First-principles data

crystal & symmetry & method & 300 K effective moment of the f-block ion in the free-ion limit [Bohr magnetons] \\
\hline
Pr$_{2}$Zn$_{3}$Ge$_{6}$ & Cmcm, no. 63 & the free ion's multiplets & 3.6 \\